compound & space group & theory & result & experimental value \\
\hline
2H-TaS2 & P63/mmc & r2SCAN+rVV10 & ρ 6.96 g/cm^3; total DOS at the Fermi energy 0.56 per eV per atom & density 6.86 g/cm³ (hexagonal) \\
B₈Ru₃W & Pmm2 & DFT (r2SCAN) & ρ 8.82 g/cm^3; ΔE vs. competing phases -1 meV/atom; crystal binding energy relative to isolated atoms 6.70 eV/atom; total DOS at the Fermi energy 0.24 per eV per atom & - \\
FOPbTl & Pmc2₁ & DD-r2SCANH with spin-orbit coupling & theoretical band gap E_g 3.5 eV & - \\
PdSeF & P42/mmc & r2SCAN+rVV10 & formation energy per atom -0.9 eV/atom & - \\
cubic double perovskite Ba₂BiLuO₆ & - & DFT (r2SCAN) & ρ 8.07 g/cm^3; ΔE vs. competing phases -95 meV/atom; crystal binding energy relative to isolated atoms 5.45 eV/atom & - \\
KOCN & P-3m1 & DFT (r2SCAN) & maximum phonon frequency ω_max at the Gamma point (no NAC) 2302 1/cm; dominant Raman peak position (120–400 cm⁻¹ window) 129 1/cm; scattering efficiency S of the strongest band at Raman shifts from 120 to 400 cm⁻¹ 203.7 10⁻⁹ per cm and steradian; Raman efficiency summed over all non-longitudinal modes between 120 and 400 cm⁻¹ 203.9 10⁻⁹ per cm and steradian; integrated intensity of the strongest Raman peak between 120 and 400 cm⁻¹ relative to the whole spectrum 72 % & - \\
N₅Sc₃Ti₂ & C2/m & DFT (r2SCAN) & energy width ΔE of the transparent range above the lowest plasmon resonance 0.00 eV; hyperbolic bandwidth 0.00 eV; metric chroma (C*) 11; CIELAB lightness 48; CIELAB a* -7; b* component in CIE L*a*b* color space -9 & - \\
In₃Lu₃SnTe₇ & R3 & hybrid DFT (HSE06) & theoretical band gap E_g 1.3 eV & - \\